According to HSE06, Al on Hf's site next to Ta on Hf's site in HfO2 (Pca21) (charge -1, spin 1/2, about C1 symmetry, nucleus: O with 1 Ta at 2.11 Å and 3 Hf at 2.12 to 2.26 Å, 2.11 Å from the atom with the most spin) (remark: the electron may be partly the host's own) has a ¹⁷O A-tensor eigenvalue of smallest magnitude of 4.51 MHz, a principal component of A(¹⁷O) with the second-largest magnitude of 5.41 MHz, a ¹⁷O A-tensor eigenvalue of largest magnitude of -6.04 MHz and a core-polarisation term of the isotropic ¹⁷O HFCC of 1.38 MHz.

According to r2SCAN, a nearest-neighbor Au_Si–H_i pair in diamond cubic Si (Fd-3m, #227) (in its lowest form at each charge) (remark: the spin is unsure) has a trap level E_t − E_v (0/-) of 0.46 eV, a d(E_T − E_V)/dp, 0/-1 level of -8 meV/GPa and a pressure dependence of the (0/-1) level depth below E_C, d(E_C − E_T)/dP of -9 meV/GPa.

According to PBEsol ΔSCF on r²SCAN+rVV10 geometries, a Si atom (in SiH; bonded to H, and to 4 Ta of the surface) of reacted SiH4 (split into SiH (on Ta) and 3 × H (on Ta)) on bare Ta(110) (coverage 0.81 per nm²) (remark: not checked against measurements; other products may be lower) has a XPS chemical shift of Si 2p3/2 vs. Si bonded to 4 H in SiH4(g) (adsorbate-free surface work function added) of -3.73 eV.

At the r²SCAN+rVV10//rev-vdW-DF2 level, the reaction N2H4* → 2 NH2* on Ru(0001) precovered with 1.9 chd per nm² (1.59 nm² cell, chd: 1,3-cyclohexadiene) (remark: the same calculation in rev-vdW-DF2 missed its lab check on clean surfaces' barriers; the clean surface's cell may differ in width) shows a ΔE_a,app (covered − clean), with gas-phase reference states of 0.61 eV.

According to LC-ωPBE-D3(BJ)/SMD//B3LYP-D4, the cleavage of the Ge–Ge bond in the Ge cluster model GeH2(GeH3)-GeH3 by aqueous HF2⁻ (1 further explicit water, etchant at 1 mol/L, direct path with no adduct) (remark: this method missed its lab check; with so few waters the separated reactants lie too high, so the etchant seems too reactive) has a complexation free energy at 25 °C (reactant complex minus separated reactants) of 31.7 kJ/mol, a Gibbs energy of the transition state relative to the separated reactants (2 Ge-F bonds form, Ge-Ge breaks and H transfer, 25 °C) of 160.3 kJ/mol and a free energy of the product complex with respect to the isolated reactants at 25 °C of 46.4 kJ/mol.

According to B3LYP-D4/C-PCM, the second transition state in the aqueous cleavage of the Si-H bond of Si(SiH3)F2-H (a cluster model of silicon) by water (helped by H3PO4) (3 further explicit waters, etchant at 1 mol/L, associative path; at this point: Si-H breaks and H transfer) has a Si-H bond distance (bond to the leaving group) of 1.684 Å and an unsigned wavenumber of the imaginary mode of 959 cm^-1.

According to CCSD(T)//ωB97X-D3(BJ), the gas-phase dissociative ionization e⁻ + Ti(OMe)4 → Ti(OMe)3⁺ + OCH3 + 2 e⁻ (remark: not checked against measurements) has a thermodynamic energy threshold E_thr at 0 K of 10.72 eV.

At the RPBE//rev-vdW-DF2 level, the reaction H2* + Cl* → HCl* + H* on Ni-terminated δ-Ni2Si(100) (axes b < a < c) precovered with 5.7 Cl per nm² (1.05 nm² cell) (remark: an adsorbed state may be short-lived) shows a reverse barrier referenced to the products adsorbed separately of 0.72 eV.

At the B3LYP-D4/C-PCM level, the third first-order saddle point for OH⁻-induced rupture of the Si-Si bond in a SiH2(SiH3)-SiH3 cluster representing silicon, in aqueous solution (no further explicit waters, etchant at 1 mol/L, associative path; at this point: H transfer) shows a Si–Si distance to the leaving group of 4.022 Å and an unsigned wavenumber of the imaginary mode of 1180 cm^-1.

According to r2SCAN, Sb at the bcc-Mo Σ17 (530)[001] symmetric tilt grain boundary (most stable site, one solute atom per 0.87 nm²) has a distance between the antimony solute and its closest molybdenum neighbor of 2.75 Å, a Sb solute charge from Bader analysis of -0.45 e and a Voronoi cell volume of the Sb solute of 18.5 Å^3.

At the HSE06 level, a nearest-neighbor Cl_O–Ga_Zr pair in monoclinic ZrO2 (P21/c, #14) (charge +1, spin 1/2, on the O site with 3 Zr at a mean 2.09 Å, about C1 symmetry, nucleus: Cl with 1 Ga at 2.34 Å and 2 Zr at 2.50 to 2.62 Å, part of the defect, 2.87 Å from the atom with the most spin) (remark: this charge is never the stable one) shows a quadrupolar coupling constant C_Q of chlorine-35 of -17.3 MHz, an EFG asymmetry parameter η of 0.77, a Voronoi spin population of the atom of 0.016 electrons, an integrated s spin density inside the atomic PAW sphere of 0.001 electrons and a p-orbital spin population in the atom's PAW sphere of 0.013 electrons.

According to r²SCAN+rVV10//rev-vdW-DF2, the reaction Hf(N(CH3)2)3(Cp)* → Hf(N(CH3)2)2(Cp)* + N(CH3)2* on Si-terminated HfSi(210) (axes b < c < a) (remark: this method puts whole depositions too far uphill) has a reaction energy E_rxn, non-interacting separate adsorbates of -1.56 eV.